DFT results

- RbCdF2Br [P4mm]: DD-RSH-CAM calculated band gap 6.55 eV
- ordered AuAlS0.5Se1.5 [C2, #5]: HSE06 calculated band gap 2.49 eV
- Cd3Hg3Se2Te4 [Cm, #8], +2.4% uniaxial strain along [010], other dimensions held: HSE06 calculated band gap 0.59 eV
- ordered In0.25Ga0.75Te0.5S0.5 [P3m1, #156], +1.12% shear strain between [1-100] and [11-20]: HSE06+D3(BJ) calculated band gap 0.64 eV
- ordered NbMo0.5W0.5 [Imm2, #44]: r2SCAN calculated band gap 0.00 eV
- LaSi2SrZn2 [P-3m1, #164]: PBEsol calculated band gap 0.00 eV
- AlB4N5 [I-4m2, #119], +1% uniaxial strain along [110]: HSE06 calculated band gap 4.60 eV
- CNP2Ta4 [P-3m1, #164], on the lattice of V4CP2N: HSE06 calculated band gap 0.00 eV
- SiTiW [P4/nmm, #129], on the lattice of TiVSi: PBEsol calculated band gap 0.00 eV
- SeTeZr [C2/m, #12], +1.6% uniaxial strain along [100]: BEEF-vdW calculated band gap 0.00 eV
- Ag3CuSr2Te4 [C222, #21]: r²SCAN0 calculated band gap 2.18 eV
- K2NiF4-type Ba2O4Sn, +4.5% shear strain between [001] and [100]: HSE06 calculated band gap 4.45 eV
- ZnGa3Al4 [Imm2]: r2SCAN calculated band gap 0.00 eV
- L12 Pt3Sn, +2% biaxial strain in the (001) plane, other dimensions held: rev-vdW-DF2 calculated band gap 0.00 eV
- ordered Si0.25Ge0.75 [R3m, #160], +3% biaxial strain in the (0001) plane: r²SCAN50 calculated band gap 2.37 eV
- NbBTe [R-3m]: HSE06+D3(BJ) calculated band gap 0.00 eV